RPBE ΔSCF on r²SCAN+rVV10 geometries run on clean TiN(100) surface, surface Ti atom (bonded to 5 N, and to C of the adsorbate; 0.1 Å below the adsorbate-free surface's top heavy atom) beside intact adsorbed MgCp2, adsorbed at an areal density of 0.86/nm² (remark: its lab check passed, but had no case like this; partly dissociated, with a bond stretched by over 18%; its calibration, in a metal, may not carry over) finished: Ti 2p3/2 BE (vs. EF, one-point calibration to experiment) = 454.85 eV